RuCoAl2 in Fm-3m was studied in PBE, where its isotropic Poisson ratio (VRH) equals 0.254, its polycrystalline longitudinal elastic wave velocity vl equals 6.959 km/s, its polycrystalline transverse sound velocity equals 3.994 km/s and its θD from elastic constants equals 567.2 K.
GdCo₂Ge₂ in I4/mmm was studied in PBE, where its E_f equals -0.60 eV atom⁻¹.
3R-MoSSe was studied in optB88-vdW, where its elastic tensor component C33 equals 48.09 GPa, its elastic tensor component C44 equals 14.53 GPa and its isotropic Poisson ratio (VRH) equals 0.236.
TiSn₃Se₈ in R3̄m was studied in PBEsol, where its mean atomic volume equals 25.2 A^3/atom.
Within PBE, ZrTiInN in P6̄m2 (under biaxial strain of -0.75% in the (0001) plane) is found to have a calculated bandgap energy of 0.00 eV.
PrAlSn in I4₁md (under biaxial strain of +1.5% in the (001) plane) was studied in PBE, where its mean atomic volume equals 27.0 A^3/atom.
Within PBE, ordered Sn₀.₂₅Ge₀.₇₅O₂ in Pmmm (under biaxial strain of -3% in the (001) plane) is found to have a longest Ge bond length in the first coordination shell of 2.010 Å and an ε⊥ (normal to the (001) plane) of 0.840 %.
Within PBE, CdPbO₂ in P4mm (under 6 GPa pressure) is found to have a harmonic average of the effective mass of holes over crystal directions of 0.382 m0.